Computed values

With r2SCAN meta-GGA, we obtain for Mn13Si2 (P-1) a mass density of 6.50 g/cc, an E_hull (compound itself excluded from the hull) of 80 meV atom⁻¹, a cohesive energy (E_coh) of 3.49 eV atom⁻¹ and a DOS at the Fermi level of 0.64 per eV per atom.